Simulation summary

rev-vdW-DF2 predicts that the band of the antisymmetric C-H stretch of CH2 bonded to C and N (one mode per cell) at the reacting site after the step O-H* + Hf(NEt2)4 → O-Hf(NEt2)3* + HNEt2 on α-cristobalite SiO2(101) with 4.9 single silanols per nm² (1.6 nm² cell) (remark: not checked against measurements; the product may have lower forms) has an infrared band strength per cell for out-of-plane polarisation of 0.0 km/mol. GGA-PBEsol gives the band of the symmetric Si-Cl stretch of Cl bonded to Si (mixed with the Si-Si stretch of Si bonded to three Cl and Si; motion of the slab's own bonds; one mode per cell) at the reacting site after the step SiCl2(g) + Cl* → SiCl3* (at a surface Si atom) on Si(001)(2×1)-Cl (2.4 nm² per periodic cell) (remark: not checked against measurements; the product may have lower forms; less sure, as it couples to atoms that were held; rough, from few k-points) an IR intensity per cell summed over both in-plane directions of 3.3 km/mol.